Computed values

c-In₂O₃, F-vacancy pair (F_{O}–Vac_{In}), In site, CN = 6 (O), d_avg = 2.19 Å, M = 2 μB (q = +2), 1 μB (q = +1) by DD-r²SCAN (remark: the same atoms are lower as another defect) => transition level above valence band (+2/+1) 1.17 eV, transition level below conduction band (+2/+1) 2.35 eV
copper adatom on free-standing single-layer 1T-PtSe₂ by r²SCAN+rVV10 with spin–orbit coupling (remark: at one charge the adatom has sunk in, nearly as a split interstitial; such values missed their lab check) => transition level above valence band (0/-1) 1.16 eV, transition level below conduction band (0/-1) 0.23 eV, transition level relative to the vacuum level (0/-1) -4.59 eV
cubic diamond (C), substitutional Cl dopant, total magnetic moment 2 μB for q = -1 and 1 μB for q = -2 by HISS (remark: this method missed its lab check) => transition level above valence band (-1/-2) 5.83 eV, transition level below conduction band (-1/-2) 0.19 eV
m-HfO₂, Sr-vacancy pair (Sr_{Hf}–Vac_{O}), O site with Hf coordination number 3 and average bond distance 2.08 Å, supercell moment 0 μB for charge +2, 1 μB for charge +1, metastable atomic arrangement for charge +1 by r2SCAN (remark: one charge is never the lowest (negative U); this method missed its lab check) => transition level above valence band (+2/+1) 3.05 eV, transition level below conduction band (+2/+1) 1.54 eV